First-principles data

* Hg1 S3 Se1 Zn3 (Amm2): HSE12s electron band mass 0.17 m_e
* InAl3STe5 (Cm), at 3 GPa: rVV10 (remark: doubtful) electron band mass 0.23 m_e